First-principles data

We ran transition-state theory on r2SCAN+rVV10 on the reaction O-H* + Ru(EtCp)2 → O-Ru(EtCp)* + EtCpH (Ru(EtCp)2 = bis(ethylcyclopentadienyl)ruthenium) at a full inhibitor layer of trimethoxy(propyl)silane (bound by Si(nPr)(OMe)3 + H* → SiC5H13O2* + CH4O; 2.8 per nm²), less one molecule per cell, on amorphous SiO2 with 4.1 OH per nm² (1.45 nm² cell, gas at 10 Pa) (remark: not checked against measurements; one patch of a glass that a learned potential made; the slab has a lower form; with estimated vibrations) and found that its log10 of the first-order rate constant for desorption of the gaseous product in s⁻¹ at 250 °C is 8.0. We ran transition-state theory on rev-vdW-DF2//r2SCAN+rVV10 on the reaction [C4H10O3P]H* + Hf(NEtMe)4 → [C4H10O3P]Hf(NEtMe)3* + HNEtMe (Hf(NEtMe)4 = tetrakis(ethylmethylamido)hafnium) at a full inhibitor layer of butylphosphonic acid (bound by BuPO3H2 → PC4H10O3* + ½ H2; 5.7 per nm²), less one molecule per cell, on bare Ru(0001) (1.57 nm² cell, gas at 10 Pa) (remark: not checked against measurements; a chelated product may be lower; a product has no bond to the surface, and might desorb; the reference layer relaxed to a lower form; the separated products may be too high; with estimated vibrations) and found that its log10 of the first-order rate constant for desorption of the gaseous product in s⁻¹ at 250 °C is 12.2. When the reaction O-H* + InCp → O-In* + CpH (InCp = (cyclopentadienyl)indium) at a full inhibitor layer of (dimethylamino)trimethylsilane (bound by SiMe3(NMe2) + H* → SiC3H9* + C2H7N; 2.5 per nm²) on amorphous HfO2 with 6.7 OH per nm² (1.19 nm² cell, gas at 10 Pa) is calculated with transition-state theory on r2SCAN+rVV10 (remark: not checked against measurements; one patch of a glass that a learned potential made; with estimated vibrations), the log10 of the first-order rate constant for desorption of the gaseous product in s⁻¹ at 250 °C is 12.1 and the log10 γ (γ = reaction probability per collision) at 250 °C is -8.8. When the reaction C3H7O* → C3H6O + H* at a full inhibitor layer of isopropanol (bound by iPrOH → C3H7O* + ½ H2; 3.4 per nm²) on clean Cu(111) surface (1.48 nm² periodic slab model) is calculated with transition-state theory on r2SCAN+rVV10 (remark: this method missed its lab check on layers' densities and losses), the log10 of the first-order rate constant for desorption of the gaseous product in s⁻¹ at 250 °C is 11.3.